Calculated properties

[PET-OMAD-S (machine-learned potential)] V4TiSi3 (space group No. 140), (101) surface plane, 4.2 Å film: E_surf = 2.27 J m-2
[MACE-MPA-0 (machine-learned potential)] SnSSe (space group No. 164), neutral Se-on-S antisite, 24-atom cell, from the pure elements (remark: doubtful: it includes the strain energy of another functional's geometry): defect formation enthalpy ΔH_f = 0.10 eV
[DFT (r2SCAN)] WSiC2 (space group R3m), Ga substituting for Si, 1 in 7: cell parameter a = 3.136 angstrom, c lattice constant = 16.62 angstrom, mean dopant–neighbour distance over the 4 closest atoms = 2.063 angstrom, relative change in volume per atom = 1.538 %
[DFT-PBE] lautite (CuAsS) (space group No. 62), (001) surface plane, 5.5 Å film: E_surf = 0.79 J m-2
[r²SCAN+D4] GaIn3Se3S (space group No. 8), 2D sheet, 1 layer (remark: doubtful): conduction band minimum below the vacuum level = 4.09 eV
[DFT (LDA)] FeS (space group P4/nmm), sheet, 3 layers (remark: doubtful): energy of cleavage = 0.28 J m-2
[WC] GaAl3O6 (space group R3), neutral Al vacancy (site 2 of 3), 40-atom cell: total magnetic moment per cell = 3 Bohr magnetons, largest atomic spin magnetic moment = 0.418 Bohr magnetons
[HSE06@PBE] ZrSi3O8 (space group Cmmm), (010) surface, 9.5 Å film: ionisation energy = 7.99 eV
[DFT-PBEsol] Al4HfZrC5 (space group R3m), neutral Al vacancy (site 4 of 4), 33-atom cell, from the pure elements (remark: doubtful: it includes the strain energy of another functional's geometry): defect formation enthalpy ΔH_f = 5.77 eV
[DFT (LDA)] NiPdSi2 (space group No. 26), (010) surface plane, 17.8 Å film: average DOS within approximately ±0.2 eV of the Fermi level = 0.422 states/eV per atom
[DFT-PBEsol] FeRu2V (space group No. 225): average DOS within approximately ±0.4 eV of the Fermi level = 0.960 states/eV per atom, largest atomic spin magnetic moment = 2.888 Bohr magnetons
[DFT-PBEsol] ScHf2N3 (space group No. 71): average DOS within approximately ±0.4 eV of the Fermi level = 0.244 states/eV per atom, Drude plasma energy ħω_p averaged over directions = 7.415 eV, directionally averaged resistivity–mean free path product = 9.055 10⁻¹⁶ Ω m², mixing energy relative to HfN and ScN in the Fm-3m structure = -66.89 meV atom⁻¹